compound, space group, case, method, remark, result
(20-1) Ce2 N2 Po1 surface, No. 12, -, r2SCAN+rVV10, -, surface energy 0.8 J/m²
Li7Al3O8, P-1, -, r²SCAN, -, computed least direct gap 5.34 eV
"BN: monolayer hexagonal BN with 2 C and 1 Si added, and 1 B and 1 N removed, structure b6f639", -, -, our DFT code (PBEsol), -, energy from the start -3.03 eV
Cl1 Ga1 O3 Sn1, No. 148, -, r2SCAN+rVV10, -, computed band gap 2.6 eV
Be-doped BP (10^20.37 cm⁻³) grown at 1100 °C with an anion share of 1, -, -, VASP (PBEsol), "in holes, at the solubility limit", log10 of the doping limit per cm³ 18.55
NpCdPb2, P4/mmm, -, r²SCAN, -, net moment 0.0 μB per atom
NaLiS, P4/nmm, -, HSE, -, computed least direct gap 4.20 eV; density 1.97 g/cm³; energy above competing phases -8 meV/atom
Ba1 Mg1 Sn1, No. 129, -, r²SCAN, -, volume 33 Å³ per atom
Ta2Co, I4/mcm, "(211) surface, no spin", r²SCAN, -, work function 4.4 eV
Br1 La1 O1, No. 129, -, r²SCAN, -, hole self-trapping energy 0.30 eV; depth of the self-trapped hole's level 1.39 eV
double perovskite Ba2MgWO6, -, -, r²SCAN, -, energy of formation -3.0 eV per atom
Ni2 Tb5 Te2, No. 63, -, r²SCAN, -, volume 27 Å³ per atom